TaTiGeSi3 (C2, monoclinic)
functional: PBE
mean distance from the Ta site to its 10 nearest neighbours: 2.732 Å